DFT results

When Ni(CH₂CHCH) on the Al/Ni-terminated (110) surface of NiAl at an initial Al(CH₃) coverage of 6.4 nm⁻² (0.94 nm² cell) is calculated with rev-vdW-DF2 (remark: the layer rearranges into a higher form than its reference, and a lower one may exist; an adsorbed state may be short-lived), the length of the Ni–C bond in the adsorbed state is 2.04 Å.